Formula, Space group, Case, Theory, Remark, Result
(100)-oriented CoPtGeSi surface, Pmn2_1, 7.0 Å thick layer, DFT (PBEsol), -, DOS within ~0.2 eV of EF 0.654 states/eV per atom
FeCo2Ni2, C2/m, "(100) surface, 7.1 Å film", DFT (PBEsol), -, DOS within ~0.2 eV of EF 1.181 states/eV per atom; spin polarization around the Fermi energy -70.77 %; max. atomic spin moment ms 2.644 Bohr magnetons
tetragonal CsO2, I4/mmm, -, optB86b-vdW, -, DOS within ~0.2 eV of EF 2.234 states/eV per atom; average Fermi velocity 0.846 10⁵ m/s
(010)-oriented Ti2Ni2GeSi surface, P2_1/m, 3.7 Å thick layer, DFT (PBEsol), -, DOS within ~0.2 eV of EF 0.893 states/eV per atom
MnRuP2 (manganese ruthenium phosphide), Pmn2_1, "(100) face, 8.9 Å thick layer", DFT (PBE), doubtful, DOS within ~0.2 eV of EF 0.941 states/eV per atom
MoB4 (molybdenum boride), Immm, "(110) face, 10.1 Å thick layer", DFT (PBEsol), -, DOS within ~0.2 eV of EF 0.242 states/eV per atom
(101)-oriented C16 Zr2Fe surface, -, 6.3 Å thick layer, WC, -, DOS within ~0.2 eV of EF 1.361 states/eV per atom
CrFeCoZn intermetallic, F-43m, "(110) face, 6.1 Å thick layer", DFT-LDA, -, DOS within ~0.2 eV of EF 1.174 states/eV per atom; spin polarization around the Fermi energy -3.16 %; max. atomic spin moment ms 3.368 Bohr magnetons